{"formula": "ZnFeO2", "sg": "Pmc21", "xc": "DFT (HSE06)", "energy gap Eg of the HSE06 starting point for one-shot GW [eV]": 0.96}